Computed values

With GGA-PBEsol, we obtain for cubic PbZrO3 (Pm-3m) a theoretical Eg (direct) of 2.344 eV.